Calculated properties

r2SCAN run on YScAlInN4 (Pmm2) finished: volume = 12.0 Å³ per atom
PBEsol run on V3Ta2NbC6 (P-6) finished: volume = 11.1 Å³ per atom